DFT results

| Crystal | Case | Functional | Remark | Initial-state O 1s binding energy relative to the average for oxygen in the defect-free film [eV] | Initial-state ΔBE(O 1s) vs. the same atom without the defect [eV] |
|---|---|---|---|---|---|
| amorphous phase of InGaZnO₄ (3 K/ps quench) | O atom (bonded to 2 In, 1 Ga and 1 Zn; 2.53 Å from the defect) at an O vacancy (charge 0; the missing O was bonded to 1 In, 1 Ga and 2 Zn; nearest metals In at 1.5 Å, Ga at 1.8 Å, Zn at 2.2 Å, Zn at 2.7 Å and Ga at 3.5 Å) | r2SCAN | not checked against measurements; a learned potential made the glass; includes a lasting rearrangement of the glass; with the core hole its sign may differ | -0.33 | 0.11 |